Calculated properties

RuF* + H* -> Ru* + HF* on ruthenium(0001) by RPBE//rev-vdW-DF2 (remark: the saddle is only one stage's, and another may be higher; DFT didn't follow the whole path) => barrier height from the separately adsorbed reactants 1.63 eV
c-[C(CCH)CHCH(O)CHCHCH]* + O* → c-[C(CC)CHCH(O)CHCHCH]* + OH* on Mo(111) by r²SCAN+rVV10//rev-vdW-DF2 (remark: the same calculation in rev-vdW-DF2 missed its lab check) => barrier height from the separately adsorbed reactants 1.05 eV
reaction Rh(CH2CHCHCH2)(Cp)* + H* → Rh(CH2CHCHCH2)* + CpH* on Rh(111) by RPBE//rev-vdW-DF2 (remark: the saddle is only one stage's, and another may be higher; a lower path, on which other bonds change too, may exist; DFT didn't follow the whole path) => barrier height from the separately adsorbed reactants 1.46 eV